Crystal & Symmetry & System & Method & N(E) within ~0.2 eV of E$_{F}$ [states/eV per atom] \\
\hline
Ta$_{3}$CN$_{2}$ & Amm2 & (010) face, 13.5 Å thick layer & r2SCAN & 0.344 \\
NiAl & - & (110) thin film, approximately 8 Å thick, with Si on the outermost Al sites & vdW-DF & 0.449 \\
WMo$_{2}$ & I4/mmm & (110) face, 4.4 Å thick layer & r2SCAN & 0.875 \\
NiSi & - & (001) thin film, approximately 8 Å thick, with Ge on the outermost Si sites & LDA & 0.405 \\